gaseous Zr(NH2)2, name: diamidozirconium / ωB97M-V//ωB97X-D3(BJ) / Zr 5s share of the extra electron's orbital in the relaxed anion: 64 % / Zr 4d share of the extra electron's orbital in the relaxed anion: 18 % / share of the extra electron's orbital in the relaxed anion that lies outside the free atoms' occupied shells: 14 % / root-mean-square radius of the extra electron's orbital in the relaxed anion: 2.8 Å
gaseous ZrI, name: zirconium monoiodide / ωB97M-V//ωB97X-D3(BJ) / Zr 5s share of the extra electron's orbital in the relaxed anion: 81 % / Zr 4d share of the extra electron's orbital in the relaxed anion: 5 % / share of the extra electron's orbital in the relaxed anion that lies outside the free atoms' occupied shells: 11 % / root-mean-square radius of the extra electron's orbital in the relaxed anion: 2.6 Å
gaseous ZrI2, name: zirconium diiodide / ωB97M-V//ωB97X-D3(BJ) (remark: a ground state's spin is unsure) / Zr 5s share of the extra electron's orbital in the relaxed anion: 53 % / Zr 4d share of the extra electron's orbital in the relaxed anion: 45 % / root-mean-square radius of the extra electron's orbital in the relaxed anion: 2.1 Å
gaseous ZrOCl, name: chlorooxozirconium / ωB97M-V//ωB97X-D3(BJ) (remark: spin-contaminated) / Zr 5s share of the extra electron's orbital in the relaxed anion: 67 % / Zr 4d share of the extra electron's orbital in the relaxed anion: 13 % / share of the extra electron's orbital in the relaxed anion that lies outside the free atoms' occupied shells: 15 % / root-mean-square radius of the extra electron's orbital in the relaxed anion: 2.3 Å
gaseous ZrF(NMe2), name: (dimethylamido)fluorozirconium / ωB97M-V//ωB97X-D3(BJ) / Zr 5s share of the extra electron's orbital in the relaxed anion: 67 % / Zr 4d share of the extra electron's orbital in the relaxed anion: 21 % / share of the extra electron's orbital in the relaxed anion that lies outside the free atoms' occupied shells: 10 % / root-mean-square radius of the extra electron's orbital in the relaxed anion: 2.6 Å
gaseous ZrMeF, name: fluoro(methyl)zirconium / ωB97M-V//ωB97X-D3(BJ) / Zr 5s share of the extra electron's orbital in the relaxed anion: 65 % / Zr 4d share of the extra electron's orbital in the relaxed anion: 22 % / share of the extra electron's orbital in the relaxed anion that lies outside the free atoms' occupied shells: 11 % / root-mean-square radius of the extra electron's orbital in the relaxed anion: 2.6 Å
gaseous Zr(NMe2)(OH), name: (dimethylamido)(hydroxo)zirconium / ωB97M-V//ωB97X-D3(BJ) / Zr 5s share of the extra electron's orbital in the relaxed anion: 65 % / Zr 4d share of the extra electron's orbital in the relaxed anion: 22 % / share of the extra electron's orbital in the relaxed anion that lies outside the free atoms' occupied shells: 11 % / root-mean-square radius of the extra electron's orbital in the relaxed anion: 2.8 Å
gaseous ZrS2, name: zirconium disulfide / ωB97M-V//ωB97X-D3(BJ) / Zr 5s share of the extra electron's orbital in the relaxed anion: 56 % / Zr 4d share of the extra electron's orbital in the relaxed anion: 29 % / share of the extra electron's orbital in the relaxed anion that lies outside the free atoms' occupied shells: 10 % / root-mean-square radius of the extra electron's orbital in the relaxed anion: 2.0 Å
gaseous Zr(NMe2)(OH)2, name: (dimethylamido)dihydroxozirconium / ωB97M-V//ωB97X-D3(BJ) (remark: more diffuse functions might bind the anion more) / Zr 5s share of the extra electron's orbital in the relaxed anion: 47 % / Zr 4d share of the extra electron's orbital in the relaxed anion: 41 % / share of the extra electron's orbital in the relaxed anion that lies outside the free atoms' occupied shells: 11 % / root-mean-square radius of the extra electron's orbital in the relaxed anion: 2.6 Å
gaseous Zr(NEt2)2, name: bis(diethylamido)zirconium / ωB97M-V//ωB97X-D3(BJ) / Zr 5s share of the extra electron's orbital in the relaxed anion: 56 % / Zr 4d share of the extra electron's orbital in the relaxed anion: 28 % / share of the extra electron's orbital in the relaxed anion that lies outside the free atoms' occupied shells: 12 % / root-mean-square radius of the extra electron's orbital in the relaxed anion: 2.7 Å
gaseous ZrOBr, name: bromooxozirconium / ωB97M-V//ωB97X-D3(BJ) (remark: spin-contaminated) / Zr 5s share of the extra electron's orbital in the relaxed anion: 54 % / Zr 4d share of the extra electron's orbital in the relaxed anion: 39 % / share of the extra electron's orbital in the relaxed anion that lies outside the free atoms' occupied shells: 6 % / root-mean-square radius of the extra electron's orbital in the relaxed anion: 2.0 Å